compound & space group & case & functional & result \\
\hline
VSnO4 & I41md & spins up-down-up-down & r²SCAN & total magnetic moment per atom 0.00 μB/atom \\
VSi₂ & No. 139 & - & LDA & mean density of states in a window of roughly ±0.2 eV centred on EF 0.397 states/eV per atom; average Fermi velocity 5.072 10⁵ m/s \\